Calculations on tetragonal LiBS$_2$ (lithium metathioborate) (space group I$\bar{4}$2d) with r²SCAN yield a formation energy of -0.94 eV/atom.
Calculations on rhombohedral MgCd$_3$ZnTe$_5$ (magnesium cadmium zinc telluride) (space group R3m) with PET-OMat-S+D3(BJ) (machine-learned potential) yield a formation energy of -0.44 eV/atom.
With SevenNet-0+D3(BJ) (machine-learned potential), we obtain for triclinic Te$_2$O$_3$ClF (space group P1) a formation energy of -1.24 eV/atom.
Calculations on RhAsS (space group Pca21) with LDA (remark: doubtful: it includes the strain energy of another functional's geometry) yield a formation energy of -0.78 eV/atom.
Calculations on orthorhombic Ba-Au compound Ba$_3$Au$_4$ (space group Immm) with PBEsol yield a formation energy of -0.68 eV/atom.
Calculations on rhombohedral ordered ZnSe$_{0.6}$Te$_{0.4}$ (space group R3m) with r2SCAN+SOC (remark: doubtful: it includes the strain energy of another functional's geometry) yield a formation energy of -0.70 eV/atom.
Calculations on orthorhombic Hf$_2$TiPt$_2$NiAl$_3$ (space group Amm2) with HSE06 yield a formation energy of -0.97 eV/atom.
With r2SCAN+D3(BJ), we obtain for ScInSe3 (space group Cmc21) a formation energy of -1.27 eV/atom.
Calculations on orthorhombic Ca-Rh-Cu compound Ca$_3$RhCu (space group Pmmn) with r²SCAN yield a formation energy of -0.22 eV/atom.
Calculations on trigonal Lu-Li-Ag compound LuLi$_2$Ag$_3$ (space group P$\bar{3}$m1) with AM05 (remark: doubtful: it includes the strain energy of another functional's geometry) yield a formation energy of -0.15 eV/atom.
With PBEsol, we obtain for trigonal RbSnInCl$_6$ (rubidium tin indium chloride) (space group P312) a formation energy of -1.34 eV/atom.
With HSE06, we obtain for orthorhombic Pt$_2$GeBi (space group Pbcm) (remark: doubtful: it includes the strain energy of another functional's geometry) a formation energy of -0.44 eV/atom.
With r²SCAN, we obtain for hexagonal YGaO$_3$ (space group P6$_3$cm) a formation energy of -3.04 eV/atom.
Calculations on rhombohedral W-Ag compound W$_6$Ag (space group R$\bar{3}$) with HSE06 (remark: doubtful: it includes the strain energy of another functional's geometry) yield a formation energy of 0.33 eV/atom.
With LDA, we obtain for cubic Ru-Cu-Al compound RuCuAl (space group F$\bar{4}$3m) a formation energy of 0.24 eV/atom.
With r²SCAN, we obtain for tetragonal Ti$_2$WGe$_2$ (titanium tungsten germanide) (space group P4/mbm) a formation energy of -0.52 eV/atom.
Calculations on monoclinic SrAgO$_2$ (strontium silver oxide) (space group C2/m) with PBEsol yield a formation energy of -1.54 eV/atom.
Calculations on Cu8In (space group I4/mmm) with HSE06 (remark: doubtful: it includes the strain energy of another functional's geometry) yield a formation energy of 0.00 eV/atom.
Calculations on trigonal Ir$_3$Si$_2$ (iridium silicide) (space group P$\bar{3}$m1) with HSE06 (remark: doubtful: it includes the strain energy of another functional's geometry) yield a formation energy of -0.81 eV/atom.
Calculations on orthorhombic Ba$_3$Ag$_3$AlCd$_2$Ge$_6$ (space group F222) with PET-OMAD-S (machine-learned potential) yield a formation energy of -0.40 eV/atom.
Calculations on orthorhombic BaMg$_2$O$_3$ (barium magnesium oxide) (space group Immm) with LDA (remark: doubtful: it includes the strain energy of another functional's geometry) yield a formation energy of -3.01 eV/atom.
Calculations on rhombohedral Ag-Cu compound Ag$_7$Cu$_2$ (space group R$\bar{3}$) with r²SCAN yield a formation energy of 0.08 eV/atom.
Calculations on monoclinic In$_2$AlGaSe$_4$ (indium aluminum gallium selenide) (space group Pm) with r²SCAN (remark: doubtful: it includes the strain energy of another functional's geometry) yield a formation energy of -0.63 eV/atom.
With MACE-MPA-0 (machine-learned potential), we obtain for monoclinic NaO$_2$Cl (space group C2/c) a formation energy of -0.84 eV/atom. Experiment gives it a formation enthalpy of -307 kJ/mol (298.15 K).
With r²SCAN, we obtain for a sheet of trigonal NbSn$_2$S$_6$ (niobium tin sulfide) (space group P$\bar{3}$1m) (1-layer) (remark: doubtful: it includes the strain energy of another functional's geometry) a formation energy of -0.67 eV/atom.
Calculations on orthorhombic K$_4$Ag$_3$AuC$_8$ (potassium silver gold carbide) (space group Fmmm) with r2SCAN+D3(BJ) (remark: doubtful: it includes the strain energy of another functional's geometry) yield a formation energy of 0.32 eV/atom.
With r2SCAN+rVV10, we obtain for monoclinic Nb$_2$Cr$_3$C$_2$ (niobium chromium carbide) (space group C2/m) a formation energy of -0.16 eV/atom.
With PBEsol, we obtain for Ag2ZnCl4 (space group I-4) a formation energy of -0.75 eV/atom.
Calculations on tetragonal ordered Rb$_{0.5}$Li$_{0.5}$Cl (space group P4/nmm) with HSE06 yield a formation energy of -2.01 eV/atom.
With MACE-MPA-0 (machine-learned potential), we obtain for monoclinic BaInGa$_2$Ge (barium indium gallium germanide) (space group C2) (remark: doubtful: it relaxed to a cell whose proportions differ from the given one's by over 8%) a formation energy of -0.37 eV/atom.
Calculations on a sheet of monoclinic TiMnSe$_4$ (titanium manganese selenide) (space group C2/m) (1-layer) with vdW-DF2 (remark: doubtful: it includes the strain energy of another functional's geometry) yield a formation energy of -0.67 eV/atom.
Calculations on Ga2S5 (space group I4/m) with PBEsol yield a formation energy of -0.40 eV/atom.